| compound | space group | case | functional | remark | result |
|---|---|---|---|---|---|
| InNi₂Y₂ | P4/mbm | crystal structure from r2SCAN | HSE06 hybrid DFT | - | ballistic-limit conductance per cross-sectional area, current crossing the (001) plane 0.447 ×10¹⁵ S/m²; ballistic-limit conductance per cross-sectional area, current crossing the (100) plane 0.322 ×10¹⁵ S/m²; ballistic-limit conductance per cross-sectional area, current crossing the (110) plane 0.342 ×10¹⁵ S/m²; ballistic-limit conductance per cross-sectional area, current crossing the (101) plane 0.448 ×10¹⁵ S/m²; ballistic-limit conductance per cross-sectional area, current crossing the (111) plane 0.449 ×10¹⁵ S/m² |
| Zr2Be17 | R-3m | r2SCAN structure | LAK | - | ballistic-limit conductance per cross-sectional area, current crossing the (0001) plane 0.412 ×10¹⁵ S/m²; ballistic-limit conductance per cross-sectional area, current crossing the (101̄0) plane 0.407 ×10¹⁵ S/m²; ballistic-limit conductance per cross-sectional area, current crossing the (112̄0) plane 0.397 ×10¹⁵ S/m²; ballistic-limit conductance per cross-sectional area, current crossing the (101̄1) plane 0.408 ×10¹⁵ S/m² |
| B2 PdSc | - | - | RPBE | not checked against measurements | ballistic-limit conductance per cross-sectional area, current crossing the (001) plane 0.821 ×10¹⁵ S/m²; ballistic-limit conductance per cross-sectional area, current crossing the (110) plane 0.930 ×10¹⁵ S/m²; ballistic-limit conductance per cross-sectional area, current crossing the (111) plane 0.979 ×10¹⁵ S/m²; average Sharvin conductance per unit area over all plane orientations 0.924 ×10¹⁵ S/m² |
| NiAs-type BiNi | P6₃/mmc | crystal structure from r2SCAN | r2SCAN meta-GGA | - | ballistic-limit conductance per cross-sectional area, current crossing the (0001) plane 0.792 ×10¹⁵ S/m²; ballistic-limit conductance per cross-sectional area, current crossing the (101̄0) plane 0.859 ×10¹⁵ S/m²; ballistic-limit conductance per cross-sectional area, current crossing the (112̄0) plane 0.881 ×10¹⁵ S/m²; ballistic-limit conductance per cross-sectional area, current crossing the (101̄1) plane 0.828 ×10¹⁵ S/m² |
| TiP | P63/mmc | r2SCAN structure | r2SCAN meta-GGA | - | ballistic-limit conductance per cross-sectional area, current crossing the (0001) plane 0.272 ×10¹⁵ S/m²; ballistic-limit conductance per cross-sectional area, current crossing the (101̄0) plane 0.355 ×10¹⁵ S/m²; ballistic-limit conductance per cross-sectional area, current crossing the (112̄0) plane 0.366 ×10¹⁵ S/m²; ballistic-limit conductance per cross-sectional area, current crossing the (101̄1) plane 0.353 ×10¹⁵ S/m² |
| Nb2C | Pnma | r2SCAN structure, axes b < c < a | HSE06 hybrid DFT | - | ballistic-limit conductance per cross-sectional area, current crossing the (001) plane 0.215 ×10¹⁵ S/m²; ballistic-limit conductance per cross-sectional area, current crossing the (100) plane 0.172 ×10¹⁵ S/m²; ballistic-limit conductance per cross-sectional area, current crossing the (010) plane 0.171 ×10¹⁵ S/m²; ballistic-limit conductance per cross-sectional area, current crossing the (110) plane 0.173 ×10¹⁵ S/m²; ballistic-limit conductance per cross-sectional area, current crossing the (101) plane 0.211 ×10¹⁵ S/m²; ballistic-limit conductance per cross-sectional area, current crossing the (011) plane 0.186 ×10¹⁵ S/m² |
| Mo₆S₈Sn | R3̄ | crystal structure from r2SCAN | r2SCAN + spin-orbit coupling | - | ballistic-limit conductance per cross-sectional area, current crossing the (0001) plane 0.244 ×10¹⁵ S/m²; ballistic-limit conductance per cross-sectional area, current crossing the (101̄0) plane 0.209 ×10¹⁵ S/m²; ballistic-limit conductance per cross-sectional area, current crossing the (112̄0) plane 0.206 ×10¹⁵ S/m²; ballistic-limit conductance per cross-sectional area, current crossing the (101̄1) plane 0.230 ×10¹⁵ S/m² |
| Fe2P-type GePd₂ | - | crystal structure from r2SCAN | DFT (PBEsol) | - | ballistic-limit conductance per cross-sectional area, current crossing the (0001) plane 0.521 ×10¹⁵ S/m²; ballistic-limit conductance per cross-sectional area, current crossing the (101̄0) plane 0.387 ×10¹⁵ S/m²; ballistic-limit conductance per cross-sectional area, current crossing the (112̄0) plane 0.389 ×10¹⁵ S/m²; ballistic-limit conductance per cross-sectional area, current crossing the (101̄1) plane 0.478 ×10¹⁵ S/m² |
| SrPtGe | P213 | r2SCAN structure | DFT (PBEsol) | - | ballistic-limit conductance per cross-sectional area, current crossing the (001) plane 0.170 ×10¹⁵ S/m²; ballistic-limit conductance per cross-sectional area, current crossing the (110) plane 0.183 ×10¹⁵ S/m²; ballistic-limit conductance per cross-sectional area, current crossing the (111) plane 0.189 ×10¹⁵ S/m² |
| SrPt2Cd4 | P42/mnm | r2SCAN structure | HSE06 hybrid DFT | - | ballistic-limit conductance per cross-sectional area, current crossing the (001) plane 0.542 ×10¹⁵ S/m²; ballistic-limit conductance per cross-sectional area, current crossing the (100) plane 0.430 ×10¹⁵ S/m²; ballistic-limit conductance per cross-sectional area, current crossing the (110) plane 0.456 ×10¹⁵ S/m²; ballistic-limit conductance per cross-sectional area, current crossing the (101) plane 0.561 ×10¹⁵ S/m²; ballistic-limit conductance per cross-sectional area, current crossing the (111) plane 0.558 ×10¹⁵ S/m² |
| Ga₉Pt₂Y₃ | Immm | r2SCAN-optimized geometry with lattice parameters a < b < c | r2SCAN + spin-orbit coupling | - | ballistic-limit conductance per cross-sectional area, current crossing the (111) plane 0.407 ×10¹⁵ S/m² |
| ψ-Au₃In₂ | - | crystal structure from r2SCAN | HSE06 hybrid DFT | the lattice has imaginary phonons at 295 K in one or more functionals | ballistic-limit conductance per cross-sectional area, current crossing the (0001) plane 0.484 ×10¹⁵ S/m²; ballistic-limit conductance per cross-sectional area, current crossing the (101̄0) plane 0.592 ×10¹⁵ S/m²; ballistic-limit conductance per cross-sectional area, current crossing the (112̄0) plane 0.575 ×10¹⁵ S/m²; ballistic-limit conductance per cross-sectional area, current crossing the (101̄1) plane 0.579 ×10¹⁵ S/m² |